Computed values

At the WC level, sodium magnesium arsenide (NaMgAs) in P4/nmm, #129 shows a calculated direct band gap of 1.005 eV.

At the MACE-MPA-0 (machine-learned potential) level, AgAl3 intermetallic in P-6m2, #187 shows a formation enthalpy of -0.02 eV per atom.

According to CHGNet 0.3.0 (machine-learned potential), gallium aluminum nitride (Ga3AlN4) in P3m1, #156 (+3.6% shear deformation between [0001] and [1-100]) has a strain-induced change in total energy of 2.778 meV atom⁻¹ and a shear stress σ_s of 2.136 GPa.

According to DFT-PBE, indium silver oxide (In3Ag5O4) in Cm, #8 (remark: doubtful: it relaxed to a cell whose proportions differ from the given one's by over 8%) has a volume per atom of 20.1 A^3/atom.

According to PBE+U, strontium indium manganese oxide (Sr2In3MnO8) in P21, #4 has a formation enthalpy of -2.25 eV per atom.

According to PBE+D3(BJ), AlB2N2P in P-6m2, #187 (P = 1 GPa) (remark: doubtful) has a c lattice constant of 19.38 Å and a volume change of -3.584 %.

According to PBE+U, KNaMn4O8 in Pmmn has a largest on-site spin moment of 3.880 μ_B.

According to DFT-PBEsol, PdPt3SiGe3 in Pm (-1.6% biaxial strain in the (010) plane) has a lattice parameter a of 5.601 Å, a b lattice parameter of 3.717 Å, a c lattice constant of 5.997 Å, a mass per unit volume of 12.47 g cm⁻³, an avg. NN distance r_NN of 2.460 Å and a minimum distance from Pd to its nearest neighbors of 2.476 Å.

According to hybrid DFT (HSE06), a sheet of Ga2Te3 (remark: doubtful: this k-mesh is coarse for a metal) has an E_vac − E_F of 5.34 eV.

At the DFT (LDA) level, GeSi3O8 in P2/m (+3% biaxial strain in the (001) plane) shows a directional harmonic mean hole mass ⟨1/m_h*⟩⁻¹ of 1.348 mₑ.

According to PET-OMat-S (machine-learned potential), lanthanum hexaboride in Pm-3m, #221 (uniaxial [001] strain of +0.75%) has a strain-induced change in total energy of 0.774 meV atom⁻¹ and a uniaxial stress (tension positive) of 3.176 GPa.

According to GW (G₀W₀@PBE), rutile GeO2 in P42/mnm (started as Pnnm) has a calculated direct band gap of 3.263 eV. In the lab, it shows a band gap of 4.68 eV (rutile).